Computed values

CsRbCl2 (space group P4/mmm) was studied in HSE06 (remark: doubtful: it includes the strain energy of another functional's geometry), where its alloy formation enthalpy from the Fm3̄m parent compounds CsCl and RbCl equals 12.27 meV atom⁻¹.